Computed values

PBEsol run on hydroxylated α-cristobalite SiO2(101) (single silanols, 4.9 OH/nm²), band of the Si-O stretch of OH bonded to Si (mixed with the motion of the slab's own bonds; the lower in wavenumber of 2 such; one mode per cell) at the reacting site before the step O-HfCl3* + N2H4 → O-HfCl2(NHNH2)* + HCl (earlier: HfCl4 binds at O-H and loses Cl as HCl), cell area 1.6 nm² (remark: such values missed their lab check in r2SCAN+rVV10) finished: harmonic vibrational frequency = 911 1/cm
PBEsol at r²SCAN's lattice run on wurtzite ZnO in P63mc, N on O's site next to a vacancy of Zn, charge -2, Cs symmetry, local vibrational mode: the 3rd highest of 3, in a phonon gap (remark: its lab check passed, but had no case like this) finished: harmonic frequency = 307 1/cm
r²SCAN+rVV10 run on (0001)-oriented β-Si3N4 with 6.0 NH2 and 6.0 NH surface species per nm², band of the Mo-N stretch of N bonded to Mo and Si (mixed with the twist of NH2 bonded to two Si; Si-N stretch of N bonded to Mo and Si; one mode per cell) at the reacting site after the step N-H* + MoCl5 → N-MoCl4* + HCl, cell area 1.5 nm² (remark: such values missed their lab check in r2SCAN+rVV10; other bonds also changed, which the equation doesn't show; the product may have lower forms) finished: harmonic vibrational frequency = 1091 1/cm
PBEsol run on hydroxylated (001) face of monoclinic-phase HfO2 with bridge-bonded OH at an areal density of 7.6 nm⁻², band of the O-H stretch of weakly hydrogen-bonded OH bonded to two Hf (one mode per cell) at the reacting site after the step O-H* + MoO2Cl2 → O-MoO2Cl* + HCl, cell area 1.1 nm² (remark: such values missed their lab check in r2SCAN+rVV10; the product may have lower forms) finished: harmonic vibrational frequency = 3565 1/cm
r²SCAN run on cubic indium phosphide in F-43m, Si_In–V_P complex, charge 0, Cs symmetry, local vibrational mode: the highest of 6 finished: harmonic frequency = 376 1/cm, vibrational wavenumber in the harmonic approximation using a cell with 64 sites and a single k point = 372 1/cm, harmonic LVM frequency ω with ³⁰Si instead of ²⁸Si as the defect Si atom = 371 1/cm
HSE06 at r²SCAN's lattice run on 4H-silicon carbide in P63mc, Mg_Si–P_C complex, 4H polytype, charge +1, nearly C3v symmetry, local vibrational mode: the 3rd highest of 3, mostly of atoms other than the defect's Mg, 2-fold degenerate, in a phonon gap (remark: its lab check passed, but had no case like this; the ground state's spin is unsure) finished: vibrational wavenumber in the harmonic approximation using a cell with 96 sites and a single k point = 702 1/cm
r²SCAN+rVV10 run on AlN(10-10) slab with a single H adsorbed on every top-layer N and a single NH2 on every top-layer Al, band of the rock of CH3 bonded to Si (mixed with the antisymmetric Si-C stretch of CH3 bonded to Si; the 3rd highest in wavenumber of 3 such; one mode per cell) at the reacting site after the step N-H* + SiMe3(NMe2) → N-SiMe3* + HNMe2, cell area 0.9 nm² (remark: the product may have lower forms) finished: harmonic vibrational frequency = 664 1/cm, harmonic vibrational frequency upon H-to-D isotopic substitution = 502 1/cm
r²SCAN run on bixbyite yttria, N_O–V_Y complex, charge -3, C1 symmetry, further mode above the host's phonon bands: the 2nd highest of 2, largest on an O with 3 Y as neighbours finished: harmonic frequency = 648 1/cm
PBEsol at r²SCAN's lattice run on cubic indium(III) oxide, Mg_In–N_O complex, charge +1, C1 symmetry, local vibrational mode: the 2nd highest of 2, in a phonon gap (remark: its lab check passed, but had no case like this; may lie within the host's longitudinal optical band) finished: harmonic frequency = 261 1/cm
PBEsol run on Si(100)-(2×1), with one H on each dimer atom, band of the rock of CH3 bonded to C (mixed with the rock of CH2 bonded to two C; rock of CH2 bonded to C and Si; one mode per cell) at the reacting site after the step Si-H* + Si(nPr)Cl3 → Si-Si(nPr)Cl2* + HCl, 1.2 nm² cell (remark: the product may have lower forms) finished: harmonic vibrational frequency = 765 1/cm
rev-vdW-DF2 run on clean Mo(110) surface, band of the bend of CH bonded to two C and Mo (mixed with the C-C stretch of CH bonded to two C and Mo; the higher in wavenumber of 2 such; one mode per cell) at the reacting site after the step RuCp2 → Ru(C5H5)* + C5H5*, cell area 1.1 nm² (remark: such values missed their lab check in r2SCAN+rVV10; the product may have lower forms) finished: harmonic vibrational frequency = 1316 1/cm
HSE06 at r²SCAN's lattice run on zincblende Si0.5Ge0.5, C_Si–V_Si complex, an ordered alloy, charge -1, Cs symmetry, local vibrational mode: the 3rd highest of 3 (remark: the ground state's spin is unsure; the cell may be too small) finished: vibrational wavenumber in the harmonic approximation using a cell with 64 sites and a single k point = 549 1/cm
RPBE at r²SCAN's lattice run on zinc-blende GaAs in F-43m, O on As's site next to Zn on Ga's site, charge 0, C3v symmetry, local vibrational mode: the 2nd highest of 2 (remark: may lie within the host's longitudinal optical band) finished: vibrational wavenumber in the harmonic approximation using a cell with 64 sites and a single k point = 282 1/cm
r²SCAN+rVV10 run on hydroxylated h-La2O3(0001) (10.0 OH nm⁻²), loss peak (mostly the O-H stretch of hydrogen-bonded OH bonded to two La) in the infrared difference spectrum (after less before, reacting groups only, field normal to the surface, 20 cm-1 line width) of the step O-H* + MoO2Cl2 → O-MoO2Cl* + HCl, cell area 1.2 nm² (remark: such values missed their lab check in r2SCAN+rVV10; one of several forms of this termination; the product may have lower forms) finished: harmonic vibrational frequency = 3675 1/cm
PBEsol run on bare Ru(0001), band of the Ru-C stretch of CH bonded to two C and Ru (mixed with the skeletal bend at CH bonded to two C and Ru; the higher in wavenumber of 2 such; one mode per cell) at the reacting site after the step RuCp2 → Ru(C5H5)* + C5H5*, 1.0 nm² cell (remark: such values missed their lab check in r2SCAN+rVV10; the product may have lower forms) finished: harmonic vibrational frequency = 412 1/cm
rev-vdW-DF2 run on hydroxylated monoclinic ZrO2(-111), with 4.5 bridging OH per nm², band of the torsion of OH bonded to Zr (mixed with the bend of OH bonded to Hf and Zr; one mode per cell) at the reacting site after the step O-HfCl3* + H2O → O-HfCl2(OH)* + HCl (earlier: HfCl4 binds at O-H and loses Cl as HCl), 1.3 nm² cell (remark: such values missed their lab check in r2SCAN+rVV10; the product may have lower forms) finished: harmonic vibrational frequency = 561 1/cm
PBEsol run on amorphous InGaZnO4 surface with 6.9 OH groups per nm², band of the symmetric W-F stretch of F bonded to W (one mode per cell) at the reacting site after the step O-WF5* + H2O → O-WF4(OH)* + HF (earlier: WF6 binds at O-H and loses F as HF), cell area 1.2 nm² (remark: such values missed their lab check in r2SCAN+rVV10; one small patch, and a learned potential made the glass; the product may have lower forms) finished: harmonic vibrational frequency = 638 1/cm
PBEsol at r²SCAN's lattice run on ZrSiO4 in I41/amd, P on Si's site next to interstitial H, charge 0, Cs symmetry, local vibrational mode: the highest of 5, mainly a stretch of P-H (remark: rough, as the stretch pulls hard on its neighbours) finished: harmonic frequency = 2481 1/cm
RPBE at r²SCAN's lattice run on α-gallium nitride, Sc_Ga–Si_Ga complex, charge +1, C1 symmetry, local vibrational mode: the highest of 7, mainly a stretch of N-Si finished: harmonic frequency = 810 1/cm
rev-vdW-DF2 run on bare Ir(111), band of the antisymmetric Ge-H stretch of GeH3 bonded to Ir (one mode per cell) at the reacting site after the step GeH4 → GeH3* + H*, 1.0 nm² cell (remark: such values missed their lab check in r2SCAN+rVV10; the product may have lower forms) finished: harmonic vibrational frequency = 2033 1/cm
HSE06 run on diamond-cubic Ge in Fd-3m, S on Ge's site next to S on Ge's site, at the measured lattice, charge +2, D3d symmetry, local vibrational mode: the 2nd highest of 2, 2-fold degenerate finished: vibrational wavenumber in the harmonic approximation using a cell with 64 sites and a single k point = 311 1/cm
RPBE at r²SCAN's lattice run on zincblende zinc sulphide in F-43m, H_i center, charge -1, C2v symmetry, local vibrational mode: the 2nd highest of 3 finished: vibrational wavenumber in the harmonic approximation using a cell with 64 sites and a single k point = 1029 1/cm
PBEsol at r²SCAN's lattice run on cubic diamond (carbon), As_C–C_i complex, charge -1, Cs symmetry, local vibrational mode: the highest of 5 found about its light atoms, mainly a stretch of C-C (remark: the defect has a further local mode, which wasn't calculated) finished: harmonic frequency = 1825 1/cm